First-principles data

* rhombohedral AlSbTe3 (space group R3m): r²SCAN+rVV10 D_calc 5.31 g/cc, signed distance to the hull of all other phases (positive above) 55 meV atom⁻¹, E_coh per atom 3.06 eV per atom
* Zr3Ta2Zn3C (space group P63/mcm): GGA-PBEsol D_calc 9.64 g/cc, signed distance to the hull of all other phases (positive above) 94 meV atom⁻¹, DOS(E_F) 0.74 per eV per atom
* monoclinic Nd2IrAg (space group P2_1/m): r²SCAN D_calc 9.85 g/cc, signed distance to the hull of all other phases (positive above) -5 meV atom⁻¹, DOS(E_F) 0.69 per eV per atom
* rhombohedral Mg8HfSi7F48 (space group R-3): r²SCAN D_calc 3.31 g/cc, signed distance to the hull of all other phases (positive above) 9 meV atom⁻¹, E_coh per atom 5.11 eV per atom
* orthorhombic Ti5Pt2B8 (space group Pmmm): r²SCAN D_calc 7.98 g/cc, signed distance to the hull of all other phases (positive above) 35 meV atom⁻¹, E_coh per atom 6.67 eV per atom, DOS(E_F) 0.23 per eV per atom
* monoclinic PaOBr3 (protactinium(V) oxybromide) (space group C2/m): r²SCAN+rVV10 D_calc 5.62 g/cc, signed distance to the hull of all other phases (positive above) -34 meV atom⁻¹, E_coh per atom 5.10 eV per atom
* Ge3Si (space group P3m1): r²SCAN D_calc 4.64 g/cc, signed distance to the hull of all other phases (positive above) 25 meV atom⁻¹, E_coh per atom 4.05 eV per atom
* tetragonal CsSrRu2Rh2As4 (space group P-4m2): r²SCAN D_calc 6.93 g/cc, signed distance to the hull of all other phases (positive above) -4 meV atom⁻¹, E_coh per atom 4.51 eV per atom, DOS(E_F) 0.19 per eV per atom